Calculated properties

[RPBE//rev-vdW-DF2] splitting of CH₃CO* into CH₃* and CO* on the (0001) face of ruthenium with preadsorbed oxygen at 13.8 × 10¹⁴ cm⁻², in-plane cell area 1.02 nm² (remark: the layer rearranges into a higher form than its reference, and a lower one may exist): activation barrier from the adsorbed reactant = 1.31 eV, reverse activation barrier from the separately adsorbed products = 0.57 eV, energy of the transition state less that on the clean surface, both relative to the gas = 1.94 eV
[r²SCAN+rVV10//rev-vdW-DF2] CH₃C* dissociation into CH₃* and C* on Mo(111) (remark: the same calculation in rev-vdW-DF2 missed its lab check): activation barrier from the adsorbed reactant = 1.10 eV
[rev-vdW-DF2] reaction TiCpCl* → TiCl* + (Cp)* on Si-terminated C49-TiSi2(021) (axes a < c < b) (remark: this method missed its lab check; the surface itself rearranges; the barrier may be far too high, as the path may not begin at the reactant's lowest pose; DFT didn't follow the whole path): activation barrier from the adsorbed reactant = 1.42 eV
[RPBE//rev-vdW-DF2] surface reaction CH₃(a) → CH₂(a) + H(a) on Rh(111) with CH₃ preadsorbed at 7.9 nm⁻², in-plane cell area 1.01 nm² (remark: the layer rearranges into a higher form than its reference, and a lower one may exist; the search may have missed a lower arrangement of the layer): activation barrier from the adsorbed reactant = 0.49 eV, reverse activation barrier from the separately adsorbed products = 0.28 eV, energy of the transition state less that on the clean surface, both relative to the gas = 1.05 eV
[r²SCAN+rVV10//rev-vdW-DF2] MoO₂Cl₂* → MoOCl₂* + O* on the Mo/N-terminated β-Mo₂N(001) surface (remark: the same calculation in rev-vdW-DF2 missed its lab check; it probably has a faster way to split): activation barrier from the adsorbed reactant = 1.71 eV, energy of the transition state relative to the gas-phase reactant = -4.33 eV
[RPBE//rev-vdW-DF2] Ir(CH₂CHCH₂)(CO)* dissociation into Ir(CO)* and CH₂CHCH₂* on Ir(111): activation barrier from the adsorbed reactant = 0.92 eV